| Compound | System | Method | Remark | Surface energy (mean of both faces) [J/m2] | Energy relative to the bulk monoclinic (P21/c) phase [meV per cation] | Magnitude of the difference between its faces' vacuum levels [eV] |
|---|---|---|---|---|---|---|
| unsupported (100) nanosheet comprising 8 cationic layers of m-Hf0.5Zr0.5O2 (P21/c) | interleaved Hf and Zr atomic planes, adsorbate-free | r2SCAN on r2SCAN+rVV10 geometries | not checked against measurements | 1.83 | 392.7 | 0.00 |